DFT results

Task: estimate the rev-vdW-DF2 result for a parallel bilayer of GaSe-type AlSe on PtSe2 midway between AbC AbbA and AbC BccB stacking (stacking sequence read from the bottom up, capital letters denote anions, lattice-matched by strain) (remark: not checked against measurements; sensitive to the choice of valence shells).
Answer: energy relative to AbC AbbA stacking 18.46 meV per unit cell and interlayer distance between facing atomic planes 3.246 Å